Task: estimate the DFT-PBE result for a neutral tellurium vacancy defect in tetragonal zinc telluride (space group I-4m2) (32-atom simulation cell, -1.2% equibiaxial strain parallel to (001)).
Answer: mean outward shift of the defect site's first shell of neighbours -0.093 Å and largest shift of a host atom 1.072 Å

Q: What does DFT-PBEsol give for tetragonal ordered Sc0.5In0.5N (110) (space group P4/mmm) (t_film = 6.8 Å)?
A: The mean distance to the nearest neighbour is 2.229 Å, the distance between the film's outermost nuclei is 4.624 Å and the shortest distance between two atoms is 2.173 Å.

Q: What does r²SCAN+rVV10 give for a 2D sheet of rhombohedral Sb2SeTe2 (space group R3m) (2L) (remark: doubtful)?
A: The ionization potential is 4.48 eV.

Q: What does DFT-PBE give for the (100) surface of YSc2In2N5 (space group C2/m) (9.5 Å film)?
A: The work function is 5.03 eV.